## Ti5PtZn2 (I4/mmm), (100) surface, 3.8 Å film
PBEsol results
nearest-neighbor distance averaged over all atoms: 2.608 Å
height difference between the highest and lowest nuclei in the film: 2.630 Å
minimum interatomic distance: 2.503 Å

## trigonal Cu<sub>4</sub>NiPtCo<sub>2</sub> (P3m1, no. 156), (11-20) face, 5.1 Å slab
r²SCAN results
γ<sub>surf</sub>: 1.95 J m-2